Simulation summary

orthorhombic HgZn₃SeTe₃ (Pmm2, #25); LDA (remark: without LO-TO splitting); maximum zone-center phonon frequency (no LO-TO splitting): 207 cm-1
rhombohedral Mg₂AlGa₃O₈ (R3̄m, #166); HSE; m_e*: 0.32 mₑ
rhombohedral CsRb₂BiF₆ (R3, #146); HSE; m_e*: 1.29 mₑ
ScSbO4 (Cmmm), +1.6% uniaxial strain along [010], other dimensions held; PET-OMat-S+D3(BJ) (machine-learned potential); E_strain: 2.772 meV/atom; applied uniaxial stress (σ > 0 for tension): 4.450 GPa